First-principles data

Ra2CrTaO6 in Fm-3m, cubic
functional: HSE06 hybrid DFT
computed min. direct gap: 4.19 eV
computed band gap including spin-orbit coupling: 4.11 eV

Rb3LiPu2O6 in C2/m, monoclinic
functional: r2SCAN+U
computed min. direct gap: 1.52 eV
computed band gap including spin-orbit coupling: 1.56 eV

Na2PmAcTe4 in P2/m, monoclinic
functional: r2SCAN+rVV10
remark: 4f levels left out
computed min. direct gap: 1.69 eV
computed band gap including spin-orbit coupling: 1.40 eV
computed smallest direct gap including spin–orbit coupling (SOC): 1.42 eV

Rb3VSe4 in I-43m, cubic
functional: r2SCAN+rVV10
computed min. direct gap: 1.45 eV

Fr3Hg2F9 in P-3m1, trigonal
functional: HSE06 hybrid DFT
computed min. direct gap: 0.47 eV
computed band gap including spin-orbit coupling: 0.46 eV

TlBi2O4Br in P4/mmm, tetragonal
functional: HSE06 hybrid DFT
computed min. direct gap: 3.04 eV
computed band gap including spin-orbit coupling: 2.08 eV
computed smallest direct gap including spin–orbit coupling (SOC): 2.83 eV

Tl2MnI2Br2 in C2/m
functional: HSE06 hybrid DFT
computed min. direct gap: 3.38 eV
computed band gap including spin-orbit coupling: 3.10 eV

CuRuTaO6 in P42nm
functional: HSE06 hybrid DFT
computed min. direct gap: 1.63 eV

Nb4Rh5As5 in I-4
functional: HSE06 hybrid DFT
computed min. direct gap: 1.74 eV
computed band gap including spin-orbit coupling: 1.46 eV

Cd2RhF8 in C2/m, monoclinic
functional: r2SCAN meta-GGA
computed min. direct gap: 0.54 eV

C8H10O8 in P2_1/c, monoclinic
functional: HSE06 hybrid DFT
computed min. direct gap: 3.05 eV
computed band gap including spin-orbit coupling: 2.98 eV

RbPu(AsO4)2 in P-1, triclinic
functional: r2SCAN meta-GGA
computed min. direct gap: 1.39 eV
computed band gap including spin-orbit coupling: 1.34 eV